First-principles data

YSc2GaN4 (No. 12) / DFT (PBEsol) / lowest optical phonon at the zone centre (negative if imaginary) -88.48 cm⁻¹